Computed values

Calculations on In2LuZr3 (P-3m1) with DFT (PBEsol) yield a density of 8.389 g/cm³, an average nearest-neighbor distance of 2.961 Å, a lattice constant a of 5.041 Å, a c of 6.101 Å and a mean bond length between the Lu site and its 14 nearest neighbours of 3.267 Å.

Calculations on ordered Zn2Si0.5Ge0.5O4 (F-43m) with r2SCAN meta-GGA yield a density of 5.826 g/cm³, an average nearest-neighbor distance of 1.820 Å, a lattice constant a of 8.237 Å and a mean bond length between the Si site and its 4 nearest neighbours of 1.666 Å.